{"formula": "diamond cubic silicon", "sg": "Fd3̄m", "case": "fluorine–arsenic defect pair (Fᵢ–As_{Si}), charge +1, spin 1/2, about Cs symmetry, nucleus: Si with 4 Si at 2.35 to 2.36 Å, 4.4 Å from the atom with the most spin", "xc": "HSE", "remark": "this charge is never the stable one; probably depends on the cell's size; the isotropic part lacks core polarization", "²⁹Si isotropic hyperfine coupling constant [MHz]": -22.4, "anisotropic part b of the silicon-29 hyperfine interaction (where A∥ = a + 2b) [MHz]": -0.21}
{"formula": "4H-silicon carbide", "sg": "P6₃mc", "case": "chromium-for-silicon substitution (Cr_{Si}), 4H polytype, charge -2, spin 2, on the quasi-cubic site of Si, about C3v symmetry, nucleus: Si with 4 C at 1.83 to 1.92 Å, 3.09 Å from the atom with the most spin, mean of 3 alike", "xc": "PBEsol on HSE06 geometries", "remark": "the isotropic part lacks core polarization", "²⁹Si isotropic hyperfine coupling constant [MHz]": -9.40, "anisotropic part b of the silicon-29 hyperfine interaction (where A∥ = a + 2b) [MHz]": -0.35}
{"formula": "alpha-quartz silica", "case": "magnesium–fluorine defect pair (Mg_{Si}–F_{O}), charge 0, spin 1/2, about C1 symmetry, nucleus: Si with 4 O at 1.59 to 1.67 Å, 1.67 Å from the atom with the most spin", "xc": "HSE", "remark": "HSE06, which gave the structure, may spread the hole too far; the isotropic part lacks core polarization", "²⁹Si isotropic hyperfine coupling constant [MHz]": 33.0, "anisotropic part b of the silicon-29 hyperfine interaction (where A∥ = a + 2b) [MHz]": -0.83}
{"formula": "beta-silicon nitride", "case": "aluminum-for-silicon substitution (Al_{Si}), charge 0, spin 1/2, about Cs symmetry, nucleus: Si with 4 N at 1.69 to 1.76 Å, 3.45 Å from the atom with the most spin, mean of 2 alike", "xc": "r2SCAN on HSE06 geometries", "remark": "the isotropic part lacks core polarization", "²⁹Si isotropic hyperfine coupling constant [MHz]": 5.38, "anisotropic part b of the silicon-29 hyperfine interaction (where A∥ = a + 2b) [MHz]": -0.38}
{"formula": "zinc-blende Si₀.₅Ge₀.₅", "sg": "F4̄3m", "case": "germanium-site vacancy (V_{Ge}), an ordered alloy, charge -1, spin 1/2, about Cs symmetry, nucleus: Si with 4 Ge at 2.40 to 2.43 Å, 7.52 Å from the atom with the most spin", "xc": "HSE", "remark": "a lower, rearranged state exists; the state is in doubt; the ground state is unsure; the isotropic part lacks core polarization", "²⁹Si isotropic hyperfine coupling constant [MHz]": -23.3, "anisotropic part b of the silicon-29 hyperfine interaction (where A∥ = a + 2b) [MHz]": -4.37}